Calculated properties

At the DFT-PBEsol level, LaGeS in No. 129 shows a ρλ along the c-axis of 102.7 10⁻¹⁶ Ω m².
According to DFT (r2SCAN), BaZn₃Al in No. 107 has a ρλ along the c-axis of 16.19 10⁻¹⁶ Ω m².
According to DFT-PBEsol, AgPt in No. 123 (superlattice period 3 + 3) has a ρλ along the c-axis of 16.03 10⁻¹⁶ Ω m².
At the DFT-PBEsol level, Mg₄CuSi in No. 97 shows a ρλ along the c-axis of 11.57 10⁻¹⁶ Ω m².
At the DFT-PBEsol level, Mg₂ZnCu₃ in No. 166 shows a ρλ along the c-axis of 7.550 10⁻¹⁶ Ω m².
At the DFT (r2SCAN) level, Ni₂CuAl₂ in No. 156 shows a ρλ along the c-axis of 11.22 10⁻¹⁶ Ω m².
According to DFT (r2SCAN), HfNbAs in No. 129 has a ρλ along the c-axis of 19.14 10⁻¹⁶ Ω m².
According to DFT-PBEsol, LuCo₂BGe in No. 107 (at the lattice parameters of LaCo₂BGe) has a ρλ along the c-axis of 8.608 10⁻¹⁶ Ω m².
At the DFT (r2SCAN) level, LaScPt₂Ga₂ in No. 164 shows a ρλ along the c-axis of 13.69 10⁻¹⁶ Ω m².
At the AM05 level, V in No. 229 (uniaxial [111] strain of +1.5%) shows a ρλ along the c-axis of 3.276 10⁻¹⁶ Ω m², a strain energy of 0.842 meV atom⁻¹ and a uniaxial stress σ (positive in tension) of 1.536 GPa.
At the DFT (r2SCAN) level, RuNi in No. 156 shows a ρλ along the c-axis of 8.618 10⁻¹⁶ Ω m².
At the DFT (r2SCAN) level, RuPdP in P4/nmm shows a ρλ along the c-axis of 11.97 10⁻¹⁶ Ω m².
At the DFT-PBEsol level, LaSbAs in No. 187 shows a ρλ along the c-axis of 15.89 10⁻¹⁶ Ω m².
According to DFT (r2SCAN), CaLu₂SbN in No. 123 (at the lattice parameters of CaLa₂SbN) has a ρλ along the c-axis of 9.555 10⁻¹⁶ Ω m².
At the DFT-PBEsol level, Cd₅Ag in No. 187 shows a ρλ along the c-axis of 15.80 10⁻¹⁶ Ω m², a Poisson's ratio (Voigt–Reuss–Hill average) of 0.373, a longitudinal sound velocity v_l (polycrystalline) of 3.226 km s⁻¹, an isotropic aggregate V_S of 1.452 km s⁻¹ and a Debye temperature (elastic) of 180.5 K.
According to DFT-PBEsol, CaAgGaAl₂ in No. 107 has a ρλ along the c-axis of 13.92 10⁻¹⁶ Ω m².
At the DFT (r2SCAN) level, TaGeSe2 in P-6m2 (remark: doubtful) shows a ρλ along the c-axis of 47.57 10⁻¹⁶ Ω m².
According to DFT (r2SCAN), MgLaSn in P63/mmc has a ρλ along the c-axis of 13.51 10⁻¹⁶ Ω m².
According to DFT (r2SCAN), GaSi₅ in No. 187 (at the lattice parameters of GaAl₅) has a ρλ along the c-axis of 7.838 10⁻¹⁶ Ω m².
According to DFT (r2SCAN), HfIrRhIn in No. 119 has a ρλ along the c-axis of 6.298 10⁻¹⁶ Ω m².
According to DFT (r2SCAN), SrCa2CuN in P4/mmm has a ρλ along the c-axis of 20.15 10⁻¹⁶ Ω m².
According to DFT (r2SCAN), Ca₂PtCu₃ in No. 166 has a ρλ along the c-axis of 17.18 10⁻¹⁶ Ω m².
At the DFT (r2SCAN) level, AlSc₃Ru₂ in No. 123 shows a ρλ along the c-axis of 19.47 10⁻¹⁶ Ω m².
According to DFT (r2SCAN), Sc₂GeTe in No. 166 has a ρλ along the c-axis of 66.23 10⁻¹⁶ Ω m².
At the DFT (r2SCAN) level, Mg₂Y₃In in No. 164 shows a ρλ along the c-axis of 21.40 10⁻¹⁶ Ω m².
At the DFT-PBEsol level, LuAuSi in No. 194 (at the lattice parameters of LaAuSi) shows a ρλ along the c-axis of 18.25 10⁻¹⁶ Ω m².
According to MS1, WAl in No. 129 has a ρλ along the c-axis of 26.06 10⁻¹⁶ Ω m².
According to DFT-PBEsol, LaRh₂Ge₂ in No. 139 has a ρλ along the c-axis of 10.14 10⁻¹⁶ Ω m².
At the DFT (r2SCAN) level, Ti2TaNb3 in P3m1 (on the lattice of Ti2TaW3) shows a ρλ along the c-axis of 5.402 10⁻¹⁶ Ω m².
According to DFT (r2SCAN), SrCa₂LiN in No. 123 has a ρλ along the c-axis of 15.86 10⁻¹⁶ Ω m².
At the DFT (r2SCAN) level, YTiPt in No. 129 (at the lattice parameters of YScPt) shows a ρλ along the c-axis of 17.70 10⁻¹⁶ Ω m².
According to DFT-PBEsol, Y₂TiRh₃ in No. 123 (at the lattice parameters of Sc₂TiRh₃) has a ρλ along the c-axis of 8.882 10⁻¹⁶ Ω m².